Simulation summary

r2SCAN gives LaGe5 (space group Immm) (+2.25% biaxial strain in the (100) plane) a DOS within ~0.2 eV of E$_F$ of 0.413 states/eV per atom, an energy difference ΔE with respect to the unstrained lattice of 9.658 meV/atom and an avg. in-plane stress (+ = tension) of 3.126 GPa.